Simulation summary

WRh3 [Pmmn], (100) surface, 8.6 Å film by GGA-PBEsol -> density of states within about 0.2 eV of the Fermi level 1.086 states/eV per atom
As1 P1 Sr2 Zn1, (100) film, film thickness ~14 Å, plane indexed on the ordered lattice, Bi replacing the outermost P atoms by EV93 -> density of states within about 0.2 eV of the Fermi level 0.317 states/eV per atom
Fe1 Ge1 Sc1 [I4/mmm] by GGA-PBEsol -> density of states within about 0.2 eV of the Fermi level 0.467 states/eV per atom, spin polarisation near the Fermi level -21.70 %, shear modulus (Hill average) 65.29 GPa, Young's modulus (Hill average) 164.3 GPa, elastic constant C11 217.6 GPa, elastic constant C12 45.62 GPa
Au5CuSn6 [P-31m], (10-10) surface, 6.4 Å film by GGA-PBEsol -> density of states within about 0.2 eV of the Fermi level 0.607 states/eV per atom
RhPt2Cu8 [C2/m], (100) surface, 12.7 Å film by r2SCAN+rVV10 -> density of states within about 0.2 eV of the Fermi level 0.471 states/eV per atom
Mg8Rh2Au [C2/m], (001) surface, 6.2 Å film by DFT-LDA -> density of states within about 0.2 eV of the Fermi level 0.431 states/eV per atom
PdCu8 [I4/mmm], (100) surface, 3.8 Å film by HSE -> density of states within about 0.2 eV of the Fermi level 0.260 states/eV per atom
Sn1 Ta8 [I4/mmm] by DFT-LDA -> density of states within about 0.2 eV of the Fermi level 1.067 states/eV per atom
Co1 Si1 Ti1 (010) surface [P2_1/m], 7.3 Å thick film by HSE -> density of states within about 0.2 eV of the Fermi level 0.433 states/eV per atom
Ni5Ge [Cmmm], (010) surface, 15.5 Å film by HISS (remark: doubtful: the cells may be in different spin or electronic states, so their differences needn't come from the stated change) -> density of states within about 0.2 eV of the Fermi level 0.237 states/eV per atom, spin polarisation near the Fermi level 16.01 %, largest spin moment on one atom 0.879 μB
Cr2Mn [P-3m1] by r2SCAN+rVV10 -> density of states within about 0.2 eV of the Fermi level 1.202 states/eV per atom, mean Fermi velocity 3.459 10⁵ m/s
In2 Pt1 Sc1 (100) surface [I4/mmm], 4.5 Å thick film by HSE (remark: doubtful) -> density of states within about 0.2 eV of the Fermi level 0.582 states/eV per atom
Sc6CN2, (100) film, about 14 Å thick (on the ordered crystal's own axes), with Ga for the outermost Sc by r²SCAN -> density of states within about 0.2 eV of the Fermi level 0.387 states/eV per atom
Al5 Cu1 (101) surface [P4/mmm], 8.2 Å thick film by HISS -> density of states within about 0.2 eV of the Fermi level 0.344 states/eV per atom
AgIn8 [I4/mmm], (100) surface, 14.7 Å film by DFT-LDA (remark: doubtful) -> density of states within about 0.2 eV of the Fermi level 0.428 states/eV per atom
Mg1 Pd5 Zn2 (100) surface [I4/mmm], 6.1 Å thick film by r2SCAN+D3(BJ)+SOC (remark: doubtful) -> density of states within about 0.2 eV of the Fermi level 0.308 states/eV per atom